non-crystalline HfO2 with 6.7 surface OH groups per square nanometer, reaction O-H* + Mo(cht)(CO)3 → O-Mo(CO)3(cht·H)* (Mo(cht)(CO)3 = tricarbonyl(cycloheptatriene)molybdenum), 1.19 nm² cell, gas at 10 Pa by transition-state theory on rev-vdW-DF2//r²SCAN+rVV10 (remark: this method missed its lab check on sticking probabilities; a higher saddle may lie on the way; a lower path may exist; one patch of a glass that a learned potential made; the product can fall back, so it assumes a further step that takes 1 s; with estimated vibrations) → log10(r_net / s⁻¹) per site at 150 °C, competing reactions neglected -11.5, log10(r_net / s⁻¹) per site at 250 °C, competing reactions neglected -12.3, log10(r_net / s⁻¹) per site at 350 °C, competing reactions neglected -13.0, log10(r_net / s⁻¹) per site at 450 °C, competing reactions neglected -13.4